Q: What does PBEsol ΔSCF on r2SCAN+rVV10 geometries give for a surface Si atom (bonded to Si and 2 Ge, and to Cl of the adsorbate; 0.7 Å below the adsorbate-free surface's top heavy atom) beside intact adsorbed ZrCl4 on Si0.5Ge0.5(100)-p(2×2) (clean, asymmetric-dimer model) (adsorption density 0.82 nm⁻²) (remark: its lab check passed, but had no case like this; one random arrangement of the alloy)?
A: The core-level Si 2p3/2 binding energy (from the vacuum level of the adsorbate-free surface, calibrated to one measured line) is 104.89 eV and the core-level Si 2p3/2 binding-energy shift (relative to the substrate's own line) is 0.60 eV.